[HSE06 (partly with r2SCAN force constants) + T-matrix and Boltzmann transport] 3C-carborundum, Au_Si, charge q = 0, 2S = 3, n_def = 1×10²⁰ cm⁻³ (remark: the same calculation in r2SCAN missed its lab check; leaves out scattering by the defect's spin or reorientation; from a small supercell, whose images affect the defect strongly): kL (T = 200 K) = 205 W/mK, kL (T = 400 K) = 151 W/mK, kL (T = 600 K) = 117 W/mK